Calculated properties

Compound & Functional & Remark & Result \\
\hline
lone ruthenium adatom on a pseudomorphic Pd monolayer film on Mo(110) & r2SCAN+rVV10 & the added element's arrangement is assumed & closest Pd separation at the energetically most favourable adsorption site 2.52 Å; height above the topmost atom of the clean surface at the most stable adsorption site 1.77 Å; Bader charge in the most favourable adsorption site 0.21 e; size of the adatom's Hirshfeld spin moment at its lowest-energy binding site 2.78 μB \\
a single Au adatom on Pd(111) & DFT (PBEsol) & - & closest Pd separation at the energetically most favourable adsorption site 2.63 Å; height above the topmost atom of the clean surface at the most stable adsorption site 2.04 Å; Bader charge in the most favourable adsorption site -0.10 e; size of the adatom's Hirshfeld spin moment at its lowest-energy binding site 0.00 μB; energy of the hcp hollow relative to the fcc hollow 0.076 eV \\